DFT results

crystal  symmetry  case  functional  distance between silicon and its closest atom in the bulk, charge -1 [angstrom]  net charge on the silicon atom from Löwdin population analysis, for the bulk defect with total charge -1 [e]
AlAs  F-43m, cubic  Si_As at the As core of the 30° Shockley partial dislocation, Burgers vector 1/6⟨112⟩, line along ⟨110⟩, glide plane (111), core structure: glide set, with its core atoms paired along the line, one defect per 16.1 Å of line  r²SCAN  2.40  -0.43